Within r2SCAN, cubic IrMgTaZn(110) surface in F-43m (13.3 Å thick film) is found to have a mean NN distance of 2.651 Å, a z<sub>max</sub> − z<sub>min</sub> of the slab's atomic positions of 11.77 Å and a closest atom–atom distance of 2.557 Å. In the lab, undoped Gd2Ti2O7 (cubic pyrochlore, Fd-3m) shows a band gap of 3.5 eV. Within M06-SX, a Hf-on-Ti substitution in pyrochlore gadolinium titanate (1-in-8 replacement) (remark: doubtful: the cells may differ in a second way, such as a distortion that only some of them made, so their differences needn't come from the stated change) is found to have a calculated maximum gap around the Fermi energy of 5.213 eV and a calculated highest occupied to lowest unoccupied eigenvalue gap of 5.213 eV. A Ni-on-Zn substitution in B3 zinc monoxide (1-in-27 replacement) was studied in SOGGA, where its total spin magnetic moment of the cell equals 2.074 μ_B and its max. atomic spin moment m<sub>s</sub> equals 1.552 μ_B. Within PBEsol, In substituting for Ga in Ni2GaGeO6 in R3 (1 in 4) is found to have a DOS within ~0.4 eV of E<sub>F</sub> of 0.258 states/eV per atom, a spin polarization near the Fermi level of 65.80 %, a total spin magnetic moment of the cell of 12 μ_B and a max. atomic spin moment m<sub>s</sub> of 1.268 μ_B. A P-on-O substitution (next to 3 Sc and 1 Zn) in rhombohedral GaO<sub>4</sub>ScZn in R3m (1-in-16 replacement) was studied in r2SCAN, where its a equals 3.310 Å, its c-axis lattice parameter equals 26.28 Å, its mean dopant-site bond length (CN = 4) equals 2.461 Å and its per-atom volume change ΔV/V<sub>0</sub> equals 4.634 %. Within r2SCAN+SOC, the (101) surface of PdZrAs2 in P4/nmm (14.2 Å film) is found to have a work function of 4.85 eV. Within LDA, hexagonal Ag<sub>3</sub>AlZn<sub>3</sub> in P6<sub>3</sub>/m is found to have a DOS within ~0.4 eV of E<sub>F</sub> of 0.237 states/eV per atom. Within MS1, Ruddlesden-Popper dibarium stannate(100) surface (8.3 Å thick film) (remark: doubtful: it includes the strain energy of another functional's geometry) is found to have a surface energy per unit area of 0.82 J/m^2. Within PBEsol, cubic Cd<sub>6</sub>Ru in Fm-3m is found to have an average volume per atom of 20.1 Å^3/atom. tetragonal Co<sub>2</sub>Ga<sub>3</sub>Ni(110) surface in P4/mmm (7.9 Å thick film) was studied in HSE06, where its DOS within ~0.2 eV of E<sub>F</sub> equals 0.285 states/eV per atom, its spin polarization near the Fermi level equals 10.65 % and its max. atomic spin moment m<sub>s</sub> equals 1.863 μ_B. As measured, undoped CuO2Sc (phase not stated) has an optical gap of 3.3 eV. A Cr-on-Sc substitution in 2H-CuO<sub>2</sub>Sc (x_Cr = 12.5%) was studied in HSE06, where its calculated maximum gap around the Fermi energy equals 3.518 eV, its calculated highest occupied to lowest unoccupied eigenvalue gap equals 3.518 eV, its total spin magnetic moment of the cell equals 3 μ_B and its max. atomic spin moment m<sub>s</sub> equals 2.668 μ_B. Within PBEsol, rhombohedral iridium(VI) oxide (IrO<sub>3</sub>) in R-3c is found to have an average volume per atom of 10.6 Å^3/atom. rhombohedral B<sub>2</sub>Pt<sub>3</sub> in R-3c was studied in r2SCAN, where its a equals 5.912 Å and its c-axis lattice parameter equals 12.17 Å. Within HSEsol+SOC, a film, in (100) orientation, of AlAu<sub>2</sub>CaGa (roughly 8 angstroms thick) is found to have a calculated E<sub>gap</sub> of 0.00 eV. Within GW (G₀W₀@r2SCAN), a Cd-on-Ca substitution in monoclinic calcium monoaluminate (CaAl<sub>2</sub>O<sub>4</sub>) in P2<sub>1</sub>/m (1-in-4 replacement) is found to have a calculated maximum gap around the Fermi energy of 6.386 eV and a calculated highest occupied to lowest unoccupied eigenvalue gap of 6.386 eV. Experiment gives AgCl (Fm-3m) an ionisation energy of 7.55 eV (UPS). The (11-20) surface of AgCl in R3m (8.4 Å film) was studied in PBEsol, where its ionization potential equals 6.46 eV. Within PBEsol, a (10-10) film of Rb2NaRhBr6 (about 13 Å thick (on the ordered crystal's own axes), with Tl for the outermost Rb) is found to have a calculated lowest direct band-gap energy E<sub>dir</sub> of 1.519 eV. A neutral Cu-on-Rh antisite in MgRhCu2 in P4/mmm (32-atom cell) was studied in HSE06, where its DOS within ~0.4 eV of E<sub>F</sub> equals 0.268 states/eV per atom. A neutral Te vacancy (site 2 of 3) in Pt3PdTe8 in C2/m (36-atom cell) was studied in r2SCAN, where its DOS within ~0.4 eV of E<sub>F</sub> equals 0.411 states/eV per atom. hexagonal Ag<sub>2</sub>AuPt in P-6m2 was studied in HSE06 (remark: doubtful: it includes the strain energy of another functional's geometry), where its ΔE<sub>f</sub> equals -0.06 eV per atom. Within r2SCAN, Hf2NbGe in P4/mmm is found to have a DOS within ~0.4 eV of E<sub>F</sub> of 0.694 states/eV per atom. tetragonal AgSb<sub>3</sub>Te<sub>4</sub> in I4/mmm was studied in r2SCAN, where its ΔE<sub>f</sub> equals -0.02 eV per atom. monoclinic Ag<sub>2</sub>F<sub>6</sub>Mn in C2/m was studied in TASK, where its max. atomic spin moment m<sub>s</sub> equals 3.173 μ_B. trigonal ordered Ta<sub>0.75</sub>Nb<sub>0.25</sub>Se<sub>2</sub> in P-3m1 was studied in BEEF-vdW, where its DOS within ~0.4 eV of E<sub>F</sub> equals 0.530 states/eV per atom and its TaSe<sub>2</sub>–NbSe<sub>2</sub> mixing energy (P-3m1 endmembers as reference) equals -1.628 meV per atom.